Computed values

Q: What does PET-MAD-S 1.6 (machine-learned potential) give for Mg4RhCu3 (P4/mmm)?
A: The softest optical mode frequency at q = 0 (negative if unstable) is 46.04 cm^-1.

Q: What does SevenNet-0+D3(BJ) (machine-learned potential) give for Sn2InLiO6 (R3)?
A: The softest optical mode frequency at q = 0 (negative if unstable) is 137.7 cm^-1.

Q: What does PET-MAD-S 1.6 (machine-learned potential) give for Cu4IrTi (F-43m)?
A: The softest optical mode frequency at q = 0 (negative if unstable) is 99.31 cm^-1.

Task: estimate the r²SCAN result for Ga4Se3S2 (C2/m).
Answer: softest optical mode frequency at q = 0 (negative if unstable) 54.43 cm^-1

Q: What does PET-OMAD-S (machine-learned potential) give for Ta8Al (I4/mmm) (-0.5% biaxial strain in the (001) plane)?
A: The softest optical mode frequency at q = 0 (negative if unstable) is 59.88 cm^-1.

Q: What does HSEsol give for CuSrBaO2Se (I4/mmm) ((001)-plane biaxial strain: +1.5%)?
A: The softest optical mode frequency at q = 0 (negative if unstable) is 57.64 cm^-1.

Q: What does r²SCAN give for Bi2Te2Se (Immm)?
A: The softest optical mode frequency at q = 0 (negative if unstable) is -52.68 cm^-1.

Task: estimate the GFN1-xTB (tight binding) result for titanium monosulphide (P-62m) (remark: doubtful: it relaxed to a cell whose proportions differ from the given one's by over 8%).
Answer: softest optical mode frequency at q = 0 (negative if unstable) 54.52 cm^-1

Task: estimate the GGA-PBEsol result for InB3N3P (R3m).
Answer: softest optical mode frequency at q = 0 (negative if unstable) 97.27 cm^-1

Task: estimate the GGA-PBEsol result for TaLuSe4 (P2/c) (ε = -3% along [010], all other strain components zero).
Answer: softest optical mode frequency at q = 0 (negative if unstable) 41.13 cm^-1

Task: estimate the GGA-PBEsol result for CsLiTe (P-6m2).
Answer: softest optical mode frequency at q = 0 (negative if unstable) 62.45 cm^-1, ⟨ε∞⟩ 4.491, mean phonon thermal conductivity κph at a temperature of 300 K 1.477 W/(m K), 300 K lattice thermal conductivity (LTC) transverse to the c axis 1.618 W/(m K), lattice thermal conductivity in the c direction at 300 K 1.195 W/(m K) and orientation-averaged phonon thermal conductivity at 300 K for isotopically pure material 1.523 W/(m K)

Q: What does HSE give for Cu2V (Immm)?
A: The softest optical mode frequency at q = 0 (negative if unstable) is 116.6 cm^-1.

Q: What does r2SCAN+rVV10 give for GeFBr (Pmn21)?
A: The softest optical mode frequency at q = 0 (negative if unstable) is 38.47 cm^-1.

Task: estimate the PET-MAD-S 1.6+D3(BJ) (machine-learned potential) result for MgRaPH (P3m1) (+1% biaxial strain in (0001), no Poisson relaxation).
Answer: softest optical mode frequency at q = 0 (negative if unstable) 103.3 cm^-1

Q: What does SevenNet-0 (machine-learned potential) give for Nb2PbSrO8 (C2/m)?
A: The softest optical mode frequency at q = 0 (negative if unstable) is 65.44 cm^-1.

Task: estimate the GGA-PBEsol result for PbGa2Te4 (C2/m).
Answer: softest optical mode frequency at q = 0 (negative if unstable) 25.09 cm^-1

Q: What does PET-OMAD-S (machine-learned potential) give for AlGa3La (I4mm) (remark: doubtful: it relaxed to a cell whose proportions differ from the given one's by over 8%)?
A: The softest optical mode frequency at q = 0 (negative if unstable) is 34.85 cm^-1.

Q: What does rVV10 give for GaBrCl2 (P1)?
A: The softest optical mode frequency at q = 0 (negative if unstable) is 70.97 cm^-1.

Q: What does r²SCAN give for Cu2Ca2AsSb (P-6m2) ((10-10)-plane biaxial strain: +2.4%) (remark: doubtful)?
A: The softest optical mode frequency at q = 0 (negative if unstable) is 64.84 cm^-1.

Q: What does MACE-MPA-0 (machine-learned potential) give for InCaO2I (C2/m)?
A: The softest optical mode frequency at q = 0 (negative if unstable) is 40.50 cm^-1.

Task: estimate the GGA-PBEsol result for delafossite CuScO2 (R-3m) (uniaxial strain ε = -2.4% along [0001]).
Answer: softest optical mode frequency at q = 0 (negative if unstable) 127.7 cm^-1, mean phonon thermal conductivity κph at a temperature of 300 K 10.89 W/(m K), 300 K lattice thermal conductivity (LTC) transverse to the c axis 11.98 W/(m K) and orientation-averaged phonon thermal conductivity at 300 K for isotopically pure material 10.97 W/(m K)

Q: What does MACE-MPA-0 (machine-learned potential) give for VPtO4 (I41md) (remark: not the ground state)?
A: The softest optical mode frequency at q = 0 (negative if unstable) is 130.0 cm^-1.

Q: What does HISS give for SnAu (Pnma)?
A: The softest optical mode frequency at q = 0 (negative if unstable) is 44.62 cm^-1.

Task: estimate the GGA-PBEsol result for TaRuCo (P63/mmc) (-3% uniaxial strain along [0001]).
Answer: softest optical mode frequency at q = 0 (negative if unstable) 88.55 cm^-1